Calculated properties

Q: What does r²SCAN give for an O atom (bonded to 2 Ga and 1 Zn; 3.59 Å from the defect) at interstitial H (charge +1; as a hydroxyl; nearest metals Ga at 2.5 Å, Ga at 2.6 Å, Ga at 2.6 Å, Ga at 2.7 Å and Ga at 3.3 Å) in amorphous oxide of Ga and Zn in the atomic ratio 5:1 (remark: such values missed their lab check; a learned potential made the glass; includes a lasting rearrangement of the glass)?
A: The C_Q(¹⁷O) is 5.57 MHz and the η<sub>Q</sub> is 0.30.

Q: What does r²SCAN give for O on As's site at the As core of the 90° Shockley partial in BAs (space group F-43m) (Burgers vector 1/6⟨112⟩, line along ⟨110⟩, glide plane (111), core structure: glide set, with the double-period reconstruction, one defect per 13.5 Å of line)?
A: The d<sub>NN</sub>(O) at the dislocation core, q = -1 is 1.42 Å, the net atomic charge of O at the dislocation core from Löwdin population analysis, charge state -1 is -0.43 e, the core-centre distance of the minimum-energy site, charge -1 is 1.2 Å and the excess Voronoi cell volume in the defect-free core at its preferred segregation site (charge state -1) is 10.3 %.

Q: What does PBEsol on HSE06 geometries give for the (H<sub>i</sub>–V<sub>Al</sub>) defect complex in θ-Al<sub>2</sub>O<sub>3</sub> (space group No. 12) (charge -1, spin 1/2, on the Al site with 4 O at a mean 1.77 Å, about Cs symmetry, nucleus: Al with 4 O at 1.75 to 1.80 Å, 4.32 Å from the atom with the most spin, mean of 2 alike) (remark: the isotropic part lacks core polarization)?
A: The a<sub>iso</sub>(²⁷Al) is 0.68 MHz and the ²⁷Al anisotropic hyperfine constant b (A∥ = a + 2b) is 0.34 MHz.

Task: estimate the HSE result for the (Sc<sub>Al</sub>–Li<sub>Al</sub>) defect complex in AlN (charge +1, spin 3/2, about Cs symmetry, nucleus: N with 3 Al at 1.89 to 1.92 Å and 1 Li at 2.07 Å, 3.53 Å from the atom with the most spin, mean of 2 alike).
Answer: ¹⁴N Fermi contact hyperfine constant 6.35 MHz, dipolar hyperfine coupling T of ¹⁴N (A∥ = A<sub>iso</sub> + 2T) 11.2 MHz, ¹⁴N NQCC 5.34 MHz, quadrupolar asymmetry parameter η<sub>Q</sub> 0.01, Voronoi atomic spin population ρ 0.717 electrons and site-projected net spin of s character (PAW sphere) 0.016 electrons

Q: What does PBE0-D3(BJ)/SMD//B3LYP-D4 with 12 explicit outer waters give for the aqueous-phase conversion of [Ge(OH)<sub>5</sub>]⁻ to [Ge(C<sub>6</sub>H<sub>4</sub>NO<sub>2</sub>)(OH)<sub>4</sub>]⁻ by C<sub>6</sub>H<sub>5</sub>NO<sub>2</sub> with release of H<sub>2</sub>O (ligand, in any protonation state: picolinate) (remark: not checked against measurements, and ωB97M-V/SMD's mean absolute error on binding constants is 2.5 log units)?
A: The log10(K<sub>eq</sub>) at T = 25 °C is 5.9.

Task: estimate the r2SCAN ΔSCF result for an O atom (neighbours Ga at 1.82 Å (which has 4 O), Ga at 1.88 Å (5 O), Zn at 1.97 Å (5 O); 2.64 Å from the defect) at an O vacancy holding one H (charge -1; as H on metal; the missing O was bonded to 2 Ga and 1 Zn; nearest metals Ga at 1.7 Å, Zn at 2.0 Å, Ga at 2.5 Å, Zn at 3.0 Å and Ga at 3.1 Å) in amorphous oxide of Ga and Zn in the atomic ratio 2:1 (remark: not checked against measurements; a learned potential made the glass; metals trap two of the electrons; without the cell's charged background, about 0.2 eV higher per unit of positive charge).
Answer: oxygen 1s core-level binding energy minus its mean value in the film without defects -0.49 eV

Task: estimate the harmonic transition-state theory on r2SCAN+rVV10//rev-vdW-DF2 result for the reaction HfCp2* → Hf(Cp)* + (Cp)* on Si-terminated HfSi(210) (axes b < c < a) (remark: the same calculation in rev-vdW-DF2 missed its lab check on barriers; DFT didn't follow the whole path).
Answer: lg(k<sub>fwd</sub>/s⁻¹) at 200 °C 5.8, lg(k<sub>fwd</sub>/s⁻¹) at 300 °C 7.2, lg(k<sub>fwd</sub>/s⁻¹) at 400 °C 8.1 and log10 of the reverse rate constant in s⁻¹ at 300 °C, per site at unit coverages 5.5

Task: estimate the DD-PBE0 on HSE06 geometries result for the (Sr<sub>La</sub>–N<sub>O</sub>) defect complex in A-type La<sub>2</sub>O<sub>3</sub> (charge +3, spin 1/2, on the O site with 4 La at a mean 2.39 Å, about C1 symmetry, nucleus: Sr with 7 O at 2.42 to 2.86 Å and 1 N at 2.66 Å, part of the defect, 2.66 Å from the atom with the most spin).
Answer: Voronoi atomic spin population ρ 0.000 electrons

Q: What does r²SCAN give for Zn_Ga at the perfect basal screw dislocation in hexagonal GaN (space group No. 186) (Burgers vector 1/3⟨11-20⟩, line along ⟨11-20⟩, core structure: shuffle set, in the middle of a six-membered ring, one defect per 12.7 Å of line)?
A: The d<sub>NN</sub>(Zn) at the dislocation core, q = -1 is 2.04 Å, the net atomic charge of Zn at the dislocation core from Löwdin population analysis, charge state -1 is 1.49 e, the core-centre distance of the minimum-energy site, charge -1 is 1.3 Å and the excess Voronoi cell volume in the defect-free core at its preferred segregation site (charge state -1) is 2.1 %.

Q: What does rev-vdW-DF2 give for the band of the bend of OH bonded to two Hf (mixed with the Hf-O stretch of OH bonded to two Hf; the 5th highest in wavenumber of 5 such; 5 modes per cell) at the reacting site after the step O-H* + O-HfCl3* → (O)2HfCl2* + HCl (earlier: HfCl4 binds at O-H and loses Cl as HCl) on amorphous HfO2 with 6.7 OH per nm² (1.2 nm² cell) (remark: not checked against measurements; one small patch, and a learned potential made the glass; the product may have lower forms)?
A: The I<sub>IR</sub> per cell (E ⊥ surface) is 110 km/mol.

Q: What does LAK on r2SCAN geometries give for an O atom (neighbours Ga at 1.80 Å (which has 4 O), Ga at 1.92 Å (4 O), In at 2.21 Å (6 O); 3.4 Å from the defect) at an O vacancy holding one H (charge +1; as H on metal; the missing O was bonded to 1 In and 2 Ga; nearest metals Ga at 1.6 Å, In at 2.5 Å, Ga at 2.8 Å, Ga at 2.8 Å and In at 3.2 Å) in amorphous In-Ga-Zn oxide (In:Ga:Zn = 2:3:1) (remark: such values missed their lab check; a learned potential made the glass; includes a lasting rearrangement of the glass; the sign means little, as η is near 1)?
A: The C_Q(¹⁷O) is 5.56 MHz and the η<sub>Q</sub> is 0.99.

Task: estimate the r²SCAN result for F_O in a-InGaZnO<sub>4</sub> (at an O site originally bonded to Ga at 1.93 Å, Zn at 1.95 Å, Ga at 1.97 Å) (remark: a learned potential made the glass; not checked against measurements; one site in one model).
Answer: Fermi level, counted upwards from the conduction band minimum, at which the ion takes two electrons and parts into a neutral O vacancy and a distant ion (charge +1) 1.00 eV

Task: estimate the HISS result for Ga_Si near the Si<sub>3</sub>N<sub>4</sub>/GaN polar-face interfaces (1.7 Å into the amorphous Si3N4 from interface 1, the Ga face, (0001), of GaN against Si3N4, at a site bonded to 4 N, Fermi level at the VBM of GaN, against α-Ga and Si) (remark: one site in one model; a hybrid's energy for a metal is a doubtful reference; not checked against measurements).
Answer: formation energy, charge state +1 3.15 eV, formation energy, charge state 0 3.78 eV and formation energy, charge state -1 5.08 eV

Q: What does r²SCAN give for an O atom (bonded to 3 In and 1 Zn; 3.12 Å from the defect) at interstitial H (charge -1; as H on metal; nearest metals Zn at 1.7 Å, In at 1.9 Å, Zn at 2.5 Å, Ga at 2.9 Å and In at 3.2 Å) in amorphous indium gallium zinc oxide with an atomic ratio of In:Ga:Zn = 5:1:3 (remark: not checked against measurements; a learned potential made the glass; usually not the lowest form at this charge; without the cell's charged background, about 0.2 eV higher per unit of positive charge; with the core hole its sign may differ)?
A: The initial-state O 1s core-level shift (CLS) from the mean O binding energy in the defect-free film is 0.22 eV and the ΔE<sub>B</sub>(O 1s, initial state) with respect to the same site in the defect-free cell is -0.06 eV.

Q: What does r²SCAN give for an O atom (bonded to 1 Ga and 3 Zn; 3.14 Å from the defect) at interstitial H (charge -1; as a hydroxyl; nearest metals Ga at 2.4 Å, Zn at 2.5 Å, Zn at 2.5 Å, Ga at 2.8 Å and Ga at 3.0 Å) in amorphous oxide of Ga and Zn in the atomic ratio 1:1 (remark: not checked against measurements; a learned potential made the glass; metals trap two of the electrons; without the cell's charged background, about 0.2 eV higher per unit of positive charge; with the core hole its sign may differ)?
A: The initial-state O 1s core-level shift (CLS) from the mean O binding energy in the defect-free film is 0.30 eV and the ΔE<sub>B</sub>(O 1s, initial state) with respect to the same site in the defect-free cell is -0.15 eV.

Q: What does DD-PBE0 on HSE06 geometries give for Pt on Si's site in 4H-SiC (space group P63mc) (4H polytype, charge 0, spin 1, on the hexagonal site of Si, about Cs symmetry, nucleus: C with 3 Si at 1.85 to 1.86 Å and 1 Pt at 2.06 Å, 2.06 Å from the atom with the most spin) (remark: the ground state is unsure)?
A: The ¹³C isotropic hyperfine parameter a<sub>iso</sub> is 14.2 MHz, the anisotropic ¹³C HFC A<sub>aniso</sub> (A∥ = A<sub>iso</sub> + 2A_aniso) is 10.3 MHz and the Voronoi atomic spin population ρ is 0.257 electrons.

Task: estimate the G0W0@ωB97X-D3(BJ)//ωB97X-D3(BJ) result for gaseous NbF5(C2H4) (name: (ethylene)pentafluoroniobium) (remark: not checked against measurements).
Answer: ionisation energy of occupied level 13, counted from the highest, degenerate levels grouped 20.8 eV, ionisation energy of occupied level 14, counted from the highest, degenerate levels grouped 25.9 eV, ionisation energy of occupied level 15, counted from the highest, degenerate levels grouped 35.6 eV and ionisation energy of occupied level 16, counted from the highest, degenerate levels grouped 36.7 eV

Task: estimate the HSE06-D3(BJ)//r2SCAN+rVV10 result for the reaction Si* + 4 HCOOH(g) → Si vacancy holding 4 H + Si(HCOO)4(g) at a top Si atom (originally bonded to 4 O) on amorphous SiO2 with 1.4 free OH per nm² (1.45 nm² cell) (remark: r2SCAN+rVV10 missed its lab check on which materials etch; a state may be metastable; another Si also takes a fifth neighbour, which the equation doesn't show; one patch of a glass that a learned potential made; the site is in a strained three-membered ring; the surface is metastable, as it has a lower form).
Answer: ΔE<sub>overall</sub> per atom removed -1.42 eV

Task: estimate the PBEsol on HSE06 geometries result for the (F<sub>i</sub>–Hf<sub>In</sub>) defect complex in bixbyite In<sub>2</sub>O<sub>3</sub> (space group No. 206) (charge +1, spin 1/2, on the In site with 6 O at a mean 2.19 Å, about C1 symmetry, nucleus: In with 6 O at 2.11 to 2.34 Å, 2.34 Å from the atom with the most spin) (remark: a lower, rearranged state exists; the isotropic part lacks core polarization).
Answer: isotropic part of the ¹¹⁵In hyperfine interaction -48.2 MHz and axial component of the ¹¹⁵In hyperfine tensor, (A∥ − a<sub>iso</sub>)/2 -1.11 MHz

Task: estimate the HSE06 ΔSCF on r2SCAN+rVV10 geometries result for an O atom (in C2H7O3Ti; bonded to C and Ti, and to Ti of the surface) of the adsorbed product of the step O-Ti(OMe)3* + H2O → O-Ti(OH)(OMe)2* + MeOH (earlier: Ti(OMe)4 monomer binds at O-H and loses OMe as MeOH) on (001)-oriented anatase TiO<sub>2</sub> after surface hydroxylation (4.7 × 10¹⁴ terminal OH groups/cm²) (coverage 0.78 per nm²) (remark: not checked against measurements; the real surface's full reconstruction is left out; the product may have lower forms).
Answer: core-level O 1s binding-energy shift (relative to O bonded to C and Ti in gaseous Ti(OMe)4) 0.41 eV

Q: What does r2SCAN-D4/SMD//B3LYP-D4 give for the aqueous cleavage of the Si-Cl bond of Si(SiH3)3-Cl (a cluster model of silicon after a halogen's etch) by acid hydrolysis with H3O⁺ (6 further explicit waters, etchant at 1 mol/L, direct path with no adduct) (remark: this method missed its lab check; the change with temperature is unreliable; probably too high, as the hydronium must stay beside the bond)?
A: The log10 of the reaction rate per bond in 1/s from the Eyring equation at 80 °C with 1 M etchant is 4.4 and the log10 of the reaction rate per bond in 1/s from the Eyring equation at 160 °C with 1 M etchant is 4.2.

Q: What does HSE06-D3(BJ)//r2SCAN+rVV10 give for the reaction N2H4(g) → NH2* + NH2* (dissociative adsorption; NH2 goes to the N atom and NH2 to the In atom) at two bonded surface atoms (bare In and bare N) on clean InN(11-20) (1.40 nm² cell) (remark: r2SCAN+rVV10 missed its lab check on barriers; a higher saddle may lie on the way)?
A: The activation energy from the adsorbed state is 3.77 eV, the saddle-point energy relative to the separated reactants is 1.78 eV and the E<sub>a</sub>,rev is 3.35 eV.

Task: estimate the PBEsol ΔSCF on r2SCAN+rVV10 geometries result for a V atom (in Cl2OV; bonded to O and 2 Cl, and to Si of the surface) of the adsorbed product of the step Si-H* + VOCl3 → Si-VOCl2* + HCl on Si(100)-(2×1) with the dangling bond of every dimer atom saturated by one H (coverage 0.85 per nm²) (remark: its lab check passed, but had no case like this; its calibration, in a metal, may not carry over; the product may have lower forms; less sure, as electrons probably drifted into a level that the hole pulls down; less sure for a transition metal in a compound).
Answer: V 2p3/2 core ionization energy (relative to the vacuum level of the surface with no adsorbate, calibrated using one experimental peak) 519.48 eV

Task: estimate the TASK on r2SCAN+rVV10 geometries result for 2H-MoS<sub>2</sub> (P63/mmc) with 6.25% of the S atoms replaced by Sb (2.3×10²¹ cm⁻³) (bulk layered crystal, periodic array of neutral dopants, at the undoped r2SCAN+rVV10 lattice, no spin-orbit coupling) (remark: not checked against measurements; the band edge that is followed isn't the host's outermost in this method).
Answer: calculated energy gap of the pure host crystal 1.225 eV

Q: What does rev-vdW-DF2 give for the surface dissociation step CH<sub>3</sub>CCC* + * → CH<sub>2</sub>CCC* + H* on Co/Si-terminated CoSi<sub>2</sub>(110)?
A: The length of the breaking C-H bond in the transition state is 1.66 Å, the magnitude of the TS imaginary frequency with the slab atoms held fixed is 837 cm-1, the net Bader charge of the adsorbate at the transition state is -1.59 e and the ZPE correction to E<sub>a</sub>,fwd is -0.14 eV.

Q: What does r2SCAN+rVV10 give for (Zn, Zr)-codoped w-AlN with Zn on 8.33% and Zr on 8.33% of cation sites ((0001) film at -2% biaxial strain, one quasi-random Al40Zn4Zr4N48 cell, uniform polarization reversal through the layered hexagonal structure)?
A: The volume per cation at the transition state is 19.52 Å3, the c/a ratio at the transition state is 1.512 and the calculated band gap (at the transition state) is 2.25 eV.

Q: What does r2SCAN+rVV10 give for monolayer SiS in the SnS structure (relaxed from a polar start) (remark: not checked against measurements; another form is lower than the polar one)?
A: The calculated band gap is 1.60 eV.

Q: What does GGA-PBEsol give for the band of the N-H stretch of NH bonded to Hf and Si (one mode per cell) at the reacting site after the step N-H* + HfCl4 → N-HfCl3* + HCl on a-Si<sub>3</sub>N<sub>4</sub> surface (4.3 NH<sub>2</sub> nm⁻², 4.3 NH nm⁻²) (1.2 nm² cell) (remark: not checked against measurements; one small patch, and a learned potential made the glass; the product may have lower forms)?
A: The I<sub>IR</sub> per cell (E ⊥ surface) is 1.8 km/mol.

Task: estimate the PBEsol on rescaled r2SCAN geometries result for Ar<sub>i</sub> diffusion in orthorhombic TiSi<sub>2</sub> (space group No. 63) (on the way Ar takes a site of Si and pushes that atom out) (remark: not checked against measurements; the lowest interstitial has a host atom off its site, which may take a high barrier to reach; the small cell strains the interstitial, raising its energy; the small cell strains the saddle, raising its energy; one hop wasn't confirmed by a DFT saddle, so a barrier may be higher; a lower path may have been missed; reaching this path from the most stable site may cost more).
Answer: activation energy for migration along [001] neglecting zero-point energy 0.97 eV and energy barrier for [001] diffusion with zero-point vibrational energy from r2SCAN 0.95 eV

Task: estimate the ωB97X-D3(BJ) result for the post-reaction complex of the ligand exchange TiH<sub>2</sub>F<sub>2</sub> + SiH<sub>4</sub> → TiH<sub>3</sub>F + SiH<sub>3</sub>F in the gas phase (singlet).
Answer: silicon–fluorine distance for the bond that the reaction forms 1.61 Å and Si–F Mayer BO (bond made in the reaction) 1.09

Task: estimate the RPBE on r2SCAN geometries result for substitutional Ti on the Ir site in amorphous Ir<sub>45</sub>Ta<sub>55</sub> (mean over sites) (remark: not checked against measurements; a learned potential made the glass; only 1 site gave a value; sites were chosen for an easy hop of the host's atom).
Answer: impurity–vacancy binding energy with a neighboring V_Ir (positive values mean attraction) -0.25 eV

Q: What does HSE give for Tc<sub>Ti</sub> in tetragonal SrTiO<sub>3</sub> (space group No. 140) (charge -1, spin 1, about C2h symmetry, nucleus: Ti with 6 O at 1.92 to 1.99 Å, 3.9 Å from the atom with the most spin, mean of 2 alike) (remark: not checked against measurements; some of the distortion may be the host's own; the sign means little, as η is near 1)?
A: The quadrupole coupling constant eQV_zz/h for titanium-47 is 2.60 MHz and the quadrupolar asymmetry parameter η<sub>Q</sub> is 0.93.